In$_{5}$AlAs$_{3}$Bi$_{3}$ [P3m1, No. 156], uniaxial [11$\bar{2}$0] strain of -3%
functional: DFT-PBEsol
volume: 31.6 Å³ per atom

Mn$_{3}$Co [Pm$\bar{3}$m, No. 221]
functional: DFT-PBEsol
remark: doubtful
volume: 10.2 Å³ per atom

HfZr$_{2}$Pd [P4/mmm, No. 123]
functional: DFT-HSE06
volume: 20.5 Å³ per atom

H$_{3}$OI [R3m, No. 160]
functional: r2SCAN+D3(BJ)
volume: 16.4 Å³ per atom

MgY2SnN4 [I-42m]
functional: DFT-PBEsol
volume: 16.0 Å³ per atom

TaCu [P4/nmm, No. 129]
functional: DFT (LDA)
volume: 14.5 Å³ per atom

ordered Cd$_{0.25}$Hg$_{0.5}$Zn$_{0.25}$Te [P$\bar{4}$m2, No. 115], +1% (110) biaxial strain
functional: PBEsol+D3
volume: 31.7 Å³ per atom

Rh$_{7}$In [Fm$\bar{3}$m, No. 225]
functional: HSEsol
volume: 13.8 Å³ per atom